Computed values

- Si vacancy near the SiO2/4H-SiC(11-20) interface, 0.7 Å into 4H-SiC from interface 2, site bonded to 3 C + 1 O: HSE06 (remark: one site in one model; the defect moves or rebonds away from this site; includes a wider rearrangement of the stack; its rebonding leaves an atom further out short of a bond; not converged with the cell's size; a broken-symmetry spin state; this method missed its lab check) effective correlation energy U (charge +1) 1.70 eV